- CaRhMnSi2 (I-4m2): HSE06 net magnetization 0.70 μB/atom
- Ca2Co3Au (R-3m): BLYP net magnetization 0.59 μB/atom
- FeB (iron monoboride) (Cmcm), shear strain of +6.75% between the [100] and [001] directions: HSE12s net magnetization 1.52 μB/atom; vs experiment: unstrained FeB (Pnma): saturation moment per atom 0.56 μB (extrapolated to 0 K)
- tetragonal Mn3Ga: WC net magnetization 0.45 μB/atom; vs experiment: saturation moment per atom 0.26 μB (D022)